| compound | system | method | remark | result |
|---|---|---|---|---|
| β-Si3N4(0001) with surface Si-H and NH densities of 6.0 and 6.0 nm⁻² | etch step (*N)2(*NH)SiH + HCl(g) → (*N)(*NH)SiHCl + *NH (HCl breaking the Si-N back bond (to *N)), 1.50 nm² cell | transition-state theory on HSE06-D3(BJ)//r²SCAN+rVV10 with a ωB97M-V cluster correction | r2SCAN+rVV10 missed its lab check on barriers | log₁₀ of the barrier-crossing rate (s⁻¹ per free site) from the gas phase at 25 °C and 1 Torr -15.2; log₁₀ of the barrier-crossing rate (s⁻¹ per free site) from the gas phase at 250 °C and 1 Torr -7.6; log₁₀ of the barrier-crossing rate (s⁻¹ per free site) from the gas phase at 600 °C and 1 Torr -3.6; log₁₀ of the surface reaction rate constant k (s⁻¹) from the adsorbed state at 25 °C -9.8; log₁₀ of the surface reaction rate constant k (s⁻¹) from the adsorbed state at 250 °C -0.5; log₁₀ of the surface reaction rate constant k (s⁻¹) from the adsorbed state at 600 °C 4.4 |
| GaN(0001), 3/4 OH- and 1/4 H2O-terminated at the surface Ga atoms | reaction O-H* + Si2Cl6 → O-Si(SiCl3)Cl2* + HCl (first ligand exchange; SiCl3 = trichlorosilyl), 1.05 nm² cell | transition-state theory on r²SCAN+rVV10 | this method missed its lab check on barriers; the polar slab has an unscreened field | log10 r (r in s⁻¹ per free site), from the gas phase at 1 Torr and 100 °C -2.1; log10 r (r in s⁻¹ per free site), from the gas phase at 1 Torr and 200 °C -1.8; log10 r (r in s⁻¹ per free site), from the gas phase at 1 Torr and 300 °C -1.5; log10 r (r in s⁻¹ per free site), from the gas phase at 1 Torr and 400 °C -1.3 |
| (100) LiF | ligand transfer F* + SiCl4 → Cl* + SiFCl3, which hands Cl to a top Li atom (originally bonded to 5 F), 1.18 nm² cell | transition-state theory on ωB97M-V//r²SCAN+rVV10 | r2SCAN+rVV10 missed its lab check on barriers; a higher saddle may lie on the way; a lower path may exist; the saddle covers only a later part of the step | log10 r (r in s⁻¹ per free site) from the gas phase at 1 Torr, 150 °C -6.7; log10 r (r in s⁻¹ per free site) from the gas phase at 1 Torr, 250 °C -5.2; log10 r (r in s⁻¹ per free site) from the gas phase at 1 Torr, 350 °C -4.1; log10 k (k in s⁻¹) at 150 °C, starting from the adsorbed state 0.0; log10 k (k in s⁻¹) at 250 °C, starting from the adsorbed state 2.3; log10 k (k in s⁻¹) at 350 °C, starting from the adsorbed state 3.8 |
| α-cristobalite SiO2(101) with 4.9 single Si-OH groups per nm² | reaction O-Mn(EtCp)* + NH3 → O-Mn(NH2)* + EtCpH (co-reactant's ligand exchange; following O-H* + Mn(EtCp)2 → O-Mn(EtCp)* + EtCpH; the grafted Mn is bonded to one O and one OH of the surface), 1.63 nm² cell | transition-state theory on ωB97M-V//r²SCAN+rVV10 | r2SCAN+rVV10 missed its lab check on barriers; a lower path may exist | log10 r (r in s⁻¹ per free site), from the gas phase at 1 Torr and 200 °C -4.6; log10 r (r in s⁻¹ per free site), from the gas phase at 1 Torr and 300 °C -3.4; log10 r (r in s⁻¹ per free site), from the gas phase at 1 Torr and 400 °C -2.6; log10 k (s⁻¹) for barrier crossing from the adsorbed state, 100 °C -8.2; log10 k (s⁻¹) for barrier crossing from the adsorbed state, 200 °C -3.9; log10 k (s⁻¹) for barrier crossing from the adsorbed state, 300 °C -1.1 |
| I/Si(100)-(2×1) with I-Si-Si-I dimers | etch step (*Si)2(*SiI)SiI + HF(g) → (*Si)2SiIF + *SiHI (HF breaking the Si-Si dimer bond), 1.18 nm² cell | transition-state theory on RPBE//r²SCAN+rVV10 | r2SCAN+rVV10 missed its lab check on barriers; a higher saddle may lie on the way; a lower path may exist; includes the strain of a crowded layer | log₁₀ of the barrier-crossing rate (s⁻¹ per free site) from the gas phase at 25 °C and 1 Torr -40.2; log₁₀ of the barrier-crossing rate (s⁻¹ per free site) from the gas phase at 250 °C and 1 Torr -21.6; log₁₀ of the barrier-crossing rate (s⁻¹ per free site) from the gas phase at 600 °C and 1 Torr -11.7 |
| F/Ge(100)-(2×1) with F-Ge-Ge-F dimers | etch step (*Ge)2(*GeF)GeF + NH3(g) → (*Ge)2(*GeF)Ge(NH2) + HF(g) (NH3 replacing F), 1.28 nm² cell | transition-state theory on rev-vdW-DF2//r²SCAN+rVV10 | r2SCAN+rVV10 missed its lab check on barriers; a lower path may exist; the products lie above the transition state | log₁₀ of the barrier-crossing rate (s⁻¹ per free site) from the gas phase at 600 °C and 1 Torr 4.4; log₁₀ of the surface reaction rate constant k (s⁻¹) from the adsorbed state at 25 °C 6.1; log₁₀ of the surface reaction rate constant k (s⁻¹) from the adsorbed state at 250 °C 8.7; log₁₀ of the surface reaction rate constant k (s⁻¹) from the adsorbed state at 600 °C 10.1 |
| otherwise hydrogen-terminated 4H-SiC(11-20) surface | reaction SiH2(g) + CH3* → CH2(SiH3)* (insertion in a surface bond) at a surface Si atom, a neighbouring C bears H, 1.07 nm² cell | transition-state theory on HSE06-D3(BJ)//r²SCAN+rVV10 | not checked against measurements | log10 of the barrier-crossing rate in s⁻¹ per vacant site from the gas phase at 1100 °C and 1 Torr 1.8; log10 of the barrier-crossing rate in s⁻¹ per vacant site from the gas phase at 1350 °C and 1 Torr 2.1; log10 of the barrier-crossing rate in s⁻¹ per vacant site from the gas phase at 1600 °C and 1 Torr 2.3; log10 k for the surface reaction of the adsorbed reactant (k in s⁻¹, 1100 °C) 9.8; log10 k for the surface reaction of the adsorbed reactant (k in s⁻¹, 1350 °C) 10.2 |
| GaP(110), otherwise clean | reaction AsH3(g) + CH3* → AsH2* + CH4(g) (exchange with a surface group; the molecule's H atom bonds to the surface group's C atom, and the rest of the molecule stays on the surface) at a surface Ga atom, a neighbouring P bears H, 1.25 nm² cell | transition-state theory on r²SCAN+rVV10 | not checked against measurements | log10 of the barrier-crossing rate in s⁻¹ per vacant site from the gas phase at 400 °C and 1 Torr -0.3; log10 of the barrier-crossing rate in s⁻¹ per vacant site from the gas phase at 550 °C and 1 Torr 0.0; log10 of the barrier-crossing rate in s⁻¹ per vacant site from the gas phase at 700 °C and 1 Torr 0.3; log10 k for the surface reaction of the adsorbed reactant (k in s⁻¹, 400 °C) 4.6; log10 k for the surface reaction of the adsorbed reactant (k in s⁻¹, 550 °C) 5.9; log10 k for the surface reaction of the adsorbed reactant (k in s⁻¹, 700 °C) 6.8 |
| H/AlN(0001), with the reaction site excluded from the H coverage | reaction InCH3(g) + NH2* → NH(InH(CH3))* (insertion in a surface bond) at a surface Al atom, H on three top atoms in four, a neighbouring Al bears H, 1.00 nm² cell | transition-state theory on RPBE//r²SCAN+rVV10 | not checked against measurements; a higher saddle may lie on the way; a lower path may exist; the path was followed in a higher electronic state; the surface rearranged as it relaxed | log10 r (r in s⁻¹ per free site), from the gas phase at 1 Torr and 1100 °C -1.9; log10 r (r in s⁻¹ per free site), from the gas phase at 1 Torr and 1350 °C -1.2; log10 r (r in s⁻¹ per free site), from the gas phase at 1 Torr and 1600 °C -0.6; log10 k (s⁻¹) for barrier crossing from the adsorbed state, 1100 °C 2.9; log10 k (s⁻¹) for barrier crossing from the adsorbed state, 1350 °C 4.5; log10 k (s⁻¹) for barrier crossing from the adsorbed state, 1600 °C 5.7 |
| HfF4 in the amorphous phase | ligand transfer F* + HCOOH → HCOO* + HF, which hands HCOO to a top Hf atom (originally bonded to 6 F), 1.39 nm² cell | transition-state theory on rev-vdW-DF2//r²SCAN+rVV10 | r2SCAN+rVV10 missed its lab check on barriers; a lower path may exist; one site of one small amorphous model | log10 r (r in s⁻¹ per free site) from the gas phase at 1 Torr, 350 °C -2.8; log10 k (k in s⁻¹) at 150 °C, starting from the adsorbed state -7.3; log10 k (k in s⁻¹) at 250 °C, starting from the adsorbed state -3.4; log10 k (k in s⁻¹) at 350 °C, starting from the adsorbed state -0.8 |
| bare Cu(111) facet | reaction N2H4 → NHNH2* + H* (dissociative adsorption), 0.88 nm² cell | transition-state theory on r²SCAN+rVV10 | this method missed its lab check on barriers | log10 r (r in s⁻¹ per free site), from the gas phase at 1 Torr and 200 °C 0.2; log10 r (r in s⁻¹ per free site), from the gas phase at 1 Torr and 300 °C 0.5; log10 r (r in s⁻¹ per free site), from the gas phase at 1 Torr and 400 °C 0.7; log10 k (s⁻¹) for barrier crossing from the adsorbed state, 100 °C -1.0; log10 k (s⁻¹) for barrier crossing from the adsorbed state, 200 °C 1.9; log10 k (s⁻¹) for barrier crossing from the adsorbed state, 300 °C 3.9 |
| hydrogen-passivated germanium (001) surface with 2×1 periodicity | reaction GaCl3(g) + H* → GaCl2* + HCl(g) (exchange with a surface group; the two bonds swap partners) at a surface Sn atom next to Ge, 2.56 nm² cell | transition-state theory on r²SCAN+rVV10 | not checked against measurements | log10 r (r in s⁻¹ per free site), from the gas phase at 1 Torr and 300 °C 0.4; log10 r (r in s⁻¹ per free site), from the gas phase at 1 Torr and 400 °C 0.6; log10 r (r in s⁻¹ per free site), from the gas phase at 1 Torr and 500 °C 0.9; log10 k (s⁻¹) for barrier crossing from the adsorbed state, 300 °C 4.2; log10 k (s⁻¹) for barrier crossing from the adsorbed state, 400 °C 5.5; log10 k (s⁻¹) for barrier crossing from the adsorbed state, 500 °C 6.5 |
| a-Al2O3 with 7.2 F atoms/nm² | etch step HCl(g) → Cl (on 1 Al) + H (on 1 O), with the surface's O-Al and O-Al parted (HCl splitting its H-Cl bond, starting over Al and O), 1.11 nm² cell | transition-state theory on rev-vdW-DF2//r²SCAN+rVV10 | not checked against measurements; a lower path may exist; a surface atom is also pulled from its site; one patch of a glass that a learned potential made; the surface is metastable, as it has a lower form | log₁₀ of the barrier-crossing rate (s⁻¹ per free site) from the gas phase at 250 °C and 1 Torr 4.9; log₁₀ of the barrier-crossing rate (s⁻¹ per free site) from the gas phase at 600 °C and 1 Torr 4.1; log₁₀ of the surface reaction rate constant k (s⁻¹) from the adsorbed state at 25 °C 6.8; log₁₀ of the surface reaction rate constant k (s⁻¹) from the adsorbed state at 250 °C 9.5; log₁₀ of the surface reaction rate constant k (s⁻¹) from the adsorbed state at 600 °C 10.9 |
| β-ZrF4(100) with one added ZrF4 unit | ligand transfer F* + SiCl3(CH3) → Cl* + SiFCl2(CH3), which hands Cl to the added Zr atom (originally bonded to 6 F), 1.54 nm² cell | transition-state theory on HSE06-D3(BJ)//r²SCAN+rVV10 | r2SCAN+rVV10 missed its lab check on barriers | log10 r (r in s⁻¹ per free site) from the gas phase at 1 Torr, 150 °C -2.5; log10 r (r in s⁻¹ per free site) from the gas phase at 1 Torr, 250 °C -2.0; log10 r (r in s⁻¹ per free site) from the gas phase at 1 Torr, 350 °C -1.7; log10 k (k in s⁻¹) at 150 °C, starting from the adsorbed state 3.4; log10 k (k in s⁻¹) at 250 °C, starting from the adsorbed state 5.0; log10 k (k in s⁻¹) at 350 °C, starting from the adsorbed state 6.1 |
| adsorbate-free AlSb(110) | reaction Si2H6(g) → SiH3* + SiH3* (dissociative adsorption; SiH3 goes to the Sb atom and SiH3 to the Al atom) at two bonded surface atoms (bare Al and bare Sb), 1.61 nm² cell | transition-state theory on r²SCAN+rVV10 | this method missed its lab check on barriers | log10 r (r in s⁻¹ per free site), from the gas phase at 1 Torr and 400 °C -4.3; log10 r (r in s⁻¹ per free site), from the gas phase at 1 Torr and 550 °C -3.2; log10 r (r in s⁻¹ per free site), from the gas phase at 1 Torr and 700 °C -2.3; log10 k (s⁻¹) for barrier crossing from the adsorbed state, 400 °C 2.2; log10 k (s⁻¹) for barrier crossing from the adsorbed state, 550 °C 4.1; log10 k (s⁻¹) for barrier crossing from the adsorbed state, 700 °C 5.5 |
| hydroxylated monoclinic ZrO2(-111) surface bearing 4.5 bridging OH per nm² | reaction O-Zr(OMe)3* + H2O → O-Zr(OH)(OMe)2* + MeOH (co-reactant's ligand exchange; following O-H* + Zr(OMe)4 → O-Zr(OMe)3* + MeOH; the grafted Zr is bonded to two O of the surface), 1.33 nm² cell | transition-state theory on rev-vdW-DF2//r²SCAN+rVV10 | r2SCAN+rVV10 missed its lab check on barriers; a higher saddle may lie on the way; the barrier may be largely the molecule's release from another site; the products lie above the transition state | log10 of the barrier-crossing rate in s⁻¹ per vacant site from the gas phase at 200 °C and 1 Torr 3.9; log10 of the barrier-crossing rate in s⁻¹ per vacant site from the gas phase at 300 °C and 1 Torr 3.5; log10 of the barrier-crossing rate in s⁻¹ per vacant site from the gas phase at 400 °C and 1 Torr 3.3; log10 k for the surface reaction of the adsorbed reactant (k in s⁻¹, 100 °C) 2.4; log10 k for the surface reaction of the adsorbed reactant (k in s⁻¹, 200 °C) 4.5; log10 k for the surface reaction of the adsorbed reactant (k in s⁻¹, 300 °C) 5.9 |
| diamond(100)(2×1) with a single H on every dimer atom | etch step (*C)2(*CH)CH + CF3(g) → (*C)2(*CH)C• + CHF3(g) (CF3• taking H), 1.01 nm² cell | transition-state theory on RPBE//r²SCAN+rVV10 | r2SCAN+rVV10 missed its lab check on barriers; semilocal DFT tends to lower or remove radicals' barriers | log₁₀ of the barrier-crossing rate (s⁻¹ per free site) from the gas phase at 25 °C and 1 Torr -3.6; log₁₀ of the barrier-crossing rate (s⁻¹ per free site) from the gas phase at 250 °C and 1 Torr -0.9; log₁₀ of the barrier-crossing rate (s⁻¹ per free site) from the gas phase at 600 °C and 1 Torr 0.8 |
| clean In0.5Ga0.5As(110) surface | etch step *Ga + *AsH2 + HCl(g) → *Ga-Cl + AsH3(g) (HCl turning AsH2 into AsH3, with its Cl going to Ga; once the site has reacted with 2 HCl), 1.46 nm² cell | transition-state theory on rev-vdW-DF2//r²SCAN+rVV10 | not checked against measurements; a barrierless path may exist; a lower path may exist; the alloy is an ordered stand-in | log₁₀ of the barrier-crossing rate (s⁻¹ per free site) from the gas phase at 25 °C and 1 Torr 2.6; log₁₀ of the barrier-crossing rate (s⁻¹ per free site) from the gas phase at 250 °C and 1 Torr 2.8; log₁₀ of the barrier-crossing rate (s⁻¹ per free site) from the gas phase at 600 °C and 1 Torr 3.1; log₁₀ of the surface reaction rate constant k (s⁻¹) from the adsorbed state at 25 °C 3.8; log₁₀ of the surface reaction rate constant k (s⁻¹) from the adsorbed state at 250 °C 7.9; log₁₀ of the surface reaction rate constant k (s⁻¹) from the adsorbed state at 600 °C 10.0 |
| Si0.5Ge0.5(100)-(2×1), with one H on each dimer atom | etch step (*Ge)(*Si)Ge(OH)2 + H2O(g) → (*Si)Ge(OH)3 + *GeH (H2O breaking the Ge-Ge back bond; once the site has reacted with 1 H2O), at the Ge that starts bonded to O at 1.79, O at 1.80, Si at 2.40 and Ge at 2.44 Å, whose 2.44 Å bond breaks, 1.22 nm² cell | transition-state theory on r²SCAN+rVV10 | this method missed its lab check on barriers; one random arrangement of the alloy | log₁₀ of the barrier-crossing rate (s⁻¹ per free site) from the gas phase at 25 °C and 1 Torr -15.7; log₁₀ of the barrier-crossing rate (s⁻¹ per free site) from the gas phase at 250 °C and 1 Torr -8.0; log₁₀ of the barrier-crossing rate (s⁻¹ per free site) from the gas phase at 600 °C and 1 Torr -3.8; log₁₀ of the surface reaction rate constant k (s⁻¹) from the adsorbed state at 25 °C -12.8; log₁₀ of the surface reaction rate constant k (s⁻¹) from the adsorbed state at 250 °C -1.9; log₁₀ of the surface reaction rate constant k (s⁻¹) from the adsorbed state at 600 °C 3.9 |
| otherwise clean GaAs(001)-c(4×4)α | reaction AsH3(g) + Cl* → AsH2* + HCl(g) (exchange with a surface group; the molecule's H atom bonds to the surface group's Cl atom, and the rest of the molecule stays on the surface) at a surface Ga atom, a neighbouring As bears H, the dimer is the middle one of its block, 1.28 nm² cell | transition-state theory on RPBE//r²SCAN+rVV10 | not checked against measurements; a lower path may exist; the barrier may be largely the molecule's release from another site | log10 r (r in s⁻¹ per free site), from the gas phase at 1 Torr and 400 °C -7.2; log10 r (r in s⁻¹ per free site), from the gas phase at 1 Torr and 550 °C -5.3; log10 r (r in s⁻¹ per free site), from the gas phase at 1 Torr and 700 °C -3.9 |
| hydroxylated wurtzite ZnO(0001) (5.6 bridging OH nm⁻²) | reaction O-Sn(iPr)(NMe2)2* + H2O → O-Sn(iPr)(NMe2)(OH)* + HNMe2 (co-reactant's ligand exchange; following O-H* + Sn(iPr)(NMe2)3 → O-Sn(iPr)(NMe2)2* + HNMe2; the grafted Sn is bonded to one O and one OH of the surface), 1.08 nm² cell | transition-state theory on ωB97M-V//r²SCAN+rVV10 | r2SCAN+rVV10 missed its lab check on barriers; a higher saddle may lie on the way; a lower path may exist; the barrier may be largely the molecule's release from another site; the polar slab has an unscreened field | log10 r (r in s⁻¹ per free site), from the gas phase at 1 Torr and 200 °C 1.2; log10 r (r in s⁻¹ per free site), from the gas phase at 1 Torr and 300 °C 1.3; log10 r (r in s⁻¹ per free site), from the gas phase at 1 Torr and 400 °C 1.4; log10 k (s⁻¹) for barrier crossing from the adsorbed state, 100 °C -0.6; log10 k (s⁻¹) for barrier crossing from the adsorbed state, 200 °C 2.4; log10 k (s⁻¹) for barrier crossing from the adsorbed state, 300 °C 4.3 |